Crystal  Symmetry  System  lab value  Theory  Result
BiAsN2F2  C2/c, #15  -  -  PBE+D3(BJ)  formation enthalpy -0.57 eV/atom
CaCd2S3  Cmmm  -  -  GGA-PBEsol  formation enthalpy -0.79 eV/atom
La3Si2  P4/mbm, #127  -0.5% (110) biaxial strain  -  SevenNet-0 (machine-learned potential)  volume 27.9 Å^3/atom
hafnium titanate (HfTiO4)  R-3m, #166  -  HfTiO4 (orthorhombic, Pbcn): optical gap = 3.42 eV (film, as deposited, indirect allowed transition, XPS Hf:Ti 0.48:0.52, optical absorption)  GGA-PBE  theoretical E_gap 1.55 eV